crystal & method & remark & relative energy of substitutional Si, referenced to the most stable Si state there [eV] & E(Si_Cu + V_Cu pair) − E(most stable Si state there) [eV] & energy of the Si interstitial/interstitialcy relative to the lowest-energy Si configuration there [eV] \\
\hline
diffusion of Si along the Σ9 (221)[1-10] symmetric tilt grain boundary of fcc Cu & RPBE & the same calculation in r2SCAN missed its lab check & 0.00 & 0.43 & 0.57 \\